Ru4Pt [P63/mmc], (10-10) surface, 7.0 Å film by DFT-PBEsol → DOS near EF (about ±0.2 eV) 1.259 states/eV per atom
Zr3FeCu [C2/m] by DFT-HSE06 → DOS near EF (about ±0.2 eV) 0.674 states/eV per atom